Calculated properties

According to evGW0 from r²SCAN, Ga2SiTe (I-42d) has a least direct gap by evGW0 of 1.76 eV.

At the r2SCAN meta-GGA level, VMnP (vanadium manganese phosphide) (Pnma) shows a volume of 11.9 Å³ per atom.

At the r2SCAN meta-GGA level, HfSi2 (hafnium silicide) (P6_422) shows a density of 8.11 g/cm³, an energy above competing phases of 112 meV/atom, a cohesive energy of 5.69 eV/atom and a states at Fermi level of 0.33 per eV per atom. Measurements on HfSi2 (orthorhombic, Cmcm) find a density of 8.03 g/cm³ (theoretical (X-ray) density).

At the r2SCAN meta-GGA level, K2SrF4 (potassium strontium fluoride) (Pbam) shows a net moment of 0.00 μB per atom.